Simulation summary

WC run on zinc-blende GaP [F-43m], (110) surface, 9.6 Å film finished: γ_surf = 0.87 J m-2; vs experiment: surface energy = 1.9 J/m² (zinc-blende, (110) face)
PET-OMat-S (machine-learned potential) run on ordered Zn₀.₁₂₅Hg₀.₃₇₅Cd₀.₅Te [C2] finished: arithmetic mean of the Voigt and Reuss shear moduli = 14.11 GPa, E_VRH = 37.25 GPa, maximum zone-centre phonon frequency ω_max of the modelled cell = 153.0 cm⁻¹, ΔH_mix relative to ZnCdTe₂ (I-42d) and HgCdTe₂ (I-42d) = 3.531 meV atom⁻¹, polycrystalline Poisson's ratio ν (Hill average) = 0.320, longitudinal wave speed c_L in a polycrystal = 2.927 km s⁻¹
revPBE+D3 run on magnesium metasilicate [R32] finished: electron band mass = 0.37 m_e
HSE06 run on zirconium(III) nitride, (10-10)-oriented slab, thickness of about 8 Å, with substitution of the outermost Zr by Ta (remark: doubtful: this k-mesh is coarse for a metal) finished: work function = 3.72 eV
MACE-MPA-0+D3(BJ) (machine-learned potential) run on TiPtSi [Pnma] finished: enthalpy of formation = -1.08 eV per atom
PBEsol run on ordered Zn₀.₅Cd₀.₅CO₃ [R-3] finished: ⟨ε_∞⟩ = 3.448
r²SCAN+rVV10 run on L12 TiNi3 [Pm-3m], (111) surface, 4.1 Å film finished: calculated bandgap = 0.00 eV
PBE+D3(BJ) run on HfZrSnSe6 [P3m1], Ta substituting for Zr, 1 in 4 (remark: doubtful) finished: net spin magnetisation per cell = 0.334 μ_B, largest atomic spin magnetic moment = 0.120 μ_B
r2SCAN run on Ni₆CuInAu₄ [Pmm2] (remark: doubtful: it includes the strain energy of another functional's geometry) finished: enthalpy of formation = 0.13 eV per atom
r2SCAN run on zinc-blende Sn₀.₅Ge₀.₅, (110) surface plane, 10.8 Å film with H-terminated surfaces (remark: doubtful: it includes the strain energy of another functional's geometry) finished: γ (relative to bulk and molecular H₂) = 0.447 J m-2
PBEsol run on CrSeTe [P3m1], nanosheet, layer count 2 finished: density of electronic states g(E) within roughly 0.2 eV on either side of the Fermi level = 0.540 states/eV per atom, spin polarisation of the electronic states near the Fermi level = 65.73 %, largest atomic spin magnetic moment = 2.458 μ_B
PET-OMat-S (machine-learned potential) run on ordered CaInSb₀.₂₅As₀.₇₅ [R3m], neutral antisite Sb on the Ca sublattice (Sb_Ca) (site 1 of 2), 24-atom host supercell, chemical potentials taken from the elemental phases finished: formation enthalpy = 2.56 eV
PBEsol run on Sn₃Ge₂Si [P3m1], neutral vacancy on the Ge sublattice (V_Ge) (next to 1 Ge and 3 Sn), 24-atom host supercell, chemical potentials taken from the elemental phases finished: formation enthalpy = 1.27 eV
r2SCAN run on TiTaNbC3 [Imm2], (010) surface, 4.4 Å film finished: density of electronic states g(E) within roughly 0.2 eV on either side of the Fermi level = 0.410 states/eV per atom
B3LYP run on La₄Ti₅Te₃O₂₄ [P1] finished: calculated largest gap near E_F = 3.194 eV, calculated ε(lowest unoccupied) − ε(highest occupied) = 3.194 eV
MACE-MPA-0+D3(BJ) (machine-learned potential) run on As4S2Se2Br3Cl [Pm] finished: average volume per atom = 26.5 A^3/atom